Calculated properties

DD-r2SCANH with spin-orbit coupling predicts that α-ZrNCl [No. 59] has a DD-r²SCANH direct–fundamental gap difference E$_{g}$,dir − E$_{g}$ of 0.00 eV. DD-r2SCANH with spin-orbit coupling gives CsTaB$_{2}$O$_{6}$ [No. 31] a DD-r²SCANH direct–fundamental gap difference E$_{g}$,dir − E$_{g}$ of 0.32 eV. DD-r2SCANH with spin-orbit coupling gives AgHgNO$_{3}$ [No. 44] a DD-r²SCANH direct–fundamental gap difference E$_{g}$,dir − E$_{g}$ of 0.08 eV. DD-r2SCANH gives Li$_{2}$MgTiO$_{4}$ [No. 119] a DD-r²SCANH direct–fundamental gap difference E$_{g}$,dir − E$_{g}$ of 0.05 eV.